DFT results

crystal & space group & system & theory & remark & result \\
\hline
tetragonal AgAlPbTe$_4$ & #82 & - & BEEF-vdW & - & V/N 36.5 Å³ per atom \\
monoclinic CoPtSn & #12 & - & MACE-MPA-0 (machine-learned potential) & - & softest optical mode frequency at q = 0 (negative if unstable) 65.16 cm-1 \\
tetragonal CuInMn$_2$S$_4$ & #121 & - & r²SCAN+rVV10 & - & maximum atom-resolved spin moment 4.303 μB \\
Cd2Hg3S3Se2 & Imm2 & - & PET-OMAD-S (machine-learned potential) & - & softest optical mode frequency at q = 0 (negative if unstable) 20.67 cm-1 \\
Ta2Co3Si & P63/mmc & - & rMS-RPBEl & - & density of states within about 0.4 eV of the Fermi energy 0.959 states/eV per atom \\
cubic Mg$_6$W & #225 & - & PET-OMat-S (machine-learned potential) & - & bulk modulus B 51 GPa \\
tetragonal AuCaMgSi$_2$ & #119 & on the lattice of SrMgAuSi2 & PBEsol & - & bulk modulus B 63 GPa \\
cubic AlPtTcTi & #216 & - & MS2 & - & formation energy from the elements -0.93 eV per atom \\
trigonal Cd$_2$HgMgTe$_4$ & #156 & - & TM & - & V/N 34.2 Å³ per atom \\
monoclinic Se$_4$Sn$_3$ & #12 & -1% biaxial strain in the (001) plane & HSE06 & - & calculated bandgap energy 0.00 eV \\
hexagonal LiPSr & #194 & - & r²SCAN & - & G$_{VRH}$ 39.65 GPa; VRH Young's modulus 93.17 GPa; stiffness matrix element C11 109.7 GPa; stiffness matrix element C12 20.78 GPa; stiffness matrix element C13 23.92 GPa \\
TaNbO5 & Pm & +2.4% biaxial strain in the (001) plane, other dimensions held & PBEsol & doubtful & directionally averaged hole effective mass (harmonic mean) 2.232 m_0 \\
monoclinic Fe$_4$MnPt$_3$ & #6 & -1% biaxial strain in the (001) plane & r²SCAN & - & total magnetic moment per atom 0.00 μB/atom \\
tetragonal CrPd$_5$Te & #123 & at 8 GPa & HSE06 & - & maximum atom-resolved spin moment 3.786 μB \\
rhombohedral HfO$_3$Zn & #148 & - & MACE-MPA-0 (machine-learned potential) & - & softest optical mode frequency at q = 0 (negative if unstable) 102.8 cm-1 \\
monoclinic AlBPSb & #6 & - & r²SCAN & - & spectral reflectance at 589 nm 33.44 %; refractive index at 589 nm 3.728; k (589 nm) 0.229; refractive index at 193 nm 1.432; k (193 nm) 2.849 \\